Simulation summary

Within rev-vdW-DF2, chd adsorbed on Ir(111) precovered with 1.9 (MeCp) per nm² (1.61 nm² cell, chd: 1,3-cyclohexadiene) is found to have a minimum bond length from adsorbed-species carbon to surface iridium of 2.14 Å and a r$_{max}$(C–C), adsorbate-internal bonds of 1.53 Å.